Simulation summary

When SiOC(CH₃)(CHC(CH₃)(O)) on the (111) surface of nickel is calculated with rev-vdW-DF2, the d_min(C–Ni), adsorbate C to surface Ni is 1.99 Å, the d_min(O–Ni), adsorbate O to surface Ni is 2.02 Å, the d_min(Si–Ni), adsorbate Si to surface Ni is 2.15 Å, the longest C-C bond length in the adsorbate is 1.51 Å, the maximum C-O bond length within the adsorbate is 1.43 Å and the length of the O–Si bond in the adsorbed state is 1.69 Å.

When adsorbed CH₂C on the Ni-terminated (100) surface of δ-Ni₂Si (axis convention b < a < c) is calculated with rev-vdW-DF2, the d_min(C–Ni), adsorbate C to surface Ni is 1.90 Å, the d_min(C–Si), adsorbate C to surface Si is 1.92 Å, the internal C-C bond length of the adsorbate is 1.41 Å and the length of the C–H bond in the adsorbed state is 1.09 Å.